Compound & System & Functional & Remark & Result \\
\hline
amorphous oxide with a metal composition of In:Ga:Zn = 4:1:1 & O atom (bonded to 2 In and 1 Zn; 2.50 Å from the defect) at interstitial H (charge +1; as a hydroxyl; nearest metals Zn at 2.3 Å, Ga at 2.5 Å, In at 2.6 Å, In at 3.4 Å and In at 3.4 Å) & LAK on r2SCAN geometries & such values missed their lab check; a learned potential made the glass; includes a lasting rearrangement of the glass & ¹⁷O quadrupolar coupling constant C_Q 3.71 MHz \\
cleavage of the Si–Si bond in the Si cluster model SiH(SiH3)2-SiH3 by aqueous HF2⁻ & 6 further explicit waters, etchant at 1 mol/L, associative path & PBE0-D3(BJ)/SMD//B3LYP-D4 & this method missed its lab check; the change with temperature is unreliable; rough, as its top isn't a saddle & log10 of the per-bond transition state theory rate in s⁻¹ at 80 °C in 1 M etchant -9.0 \\
a-Ti48B12N40 & melt-quenched & GGA-PBEsol & some light atoms bonded to each other; a learned potential made the glass & N(EF) 0.43 states/(eV atom) \\
elementary step SiH3Cl* → SiH3* + Cl* on NiSi(111) (Ni/Si termination, PF3 precoverage 2.6 nm⁻²) & 1.16 nm² cell & harmonic transition-state theory on RPBE//rev-vdW-DF2 & an adsorbed state may be short-lived; the reactant is unbound in this method, so this means little & log10 kf(200 °C) in s⁻¹ 3.8; log10 kf(300 °C) in s⁻¹ 5.2; log10 kf(400 °C) in s⁻¹ 6.2 \\
amorphous In-Zn oxide (In:Zn = 1:5) & Zn atom (bonded to 4 O; 3.38 Å from the defect) at an O vacancy (charge +2; the missing O was bonded to 4 Zn; nearest metals Zn at 1.9 Å, Zn at 1.9 Å, Zn at 2.1 Å, Zn at 2.3 Å and Zn at 3.4 Å) & HSE06 on r2SCAN geometries & such values missed their lab check; a learned potential made the glass; includes a lasting rearrangement of the glass & C_Q(⁶⁷Zn) 19.2 MHz \\
m-zirconium oxide & complex of Cl on the O site and La on the Zr site, in its lowest form at each charge & HSE06 hybrid DFT & not checked against measurements & algebraically smallest eigenvalue of Pij, the elastic dipole tensor, in the 0 charge state (positive if the crystal expands) 11.7 eV; intermediate eigenvalue of the elastic dipole tensor in charge state 0 (positive for lattice expansion) 24.0 eV; highest principal component of the elastic dipole tensor, P_max (charge state 0, positive for expansion of the host) 39.3 eV \\
amorphous Ga-Zn oxide (Ga:Zn = 5:1) & O atom (bonded to 2 Ga and 1 Zn; 2.88 Å from the defect) at an O vacancy (charge 0; the missing O was bonded to 3 Ga; nearest metals Ga at 1.5 Å, Ga at 1.7 Å, Ga at 2.9 Å, Ga at 3.0 Å and Zn at 3.5 Å) & r2SCAN meta-GGA & not checked against measurements; a learned potential made the glass; with the core hole its sign may differ & O 1s XPS binding energy shift (initial-state approximation) referenced to the mean of all O sites in the defect-free film -0.39 eV; O 1s binding energy shift without final-state effects, relative to the same atom in the absence of the defect 0.19 eV \\
the gas-phase abstraction SiH2I2 + CF3 → SiHI2 + CHF3 & - & r2SCAN-D4//ωB97X-D3(BJ) & the same calculation in ωB97M-V missed its lab check on activation energies & enthalpic barrier at 298 K from infinitely separated reactants along the doublet reaction path -1.8 kJ/mol \\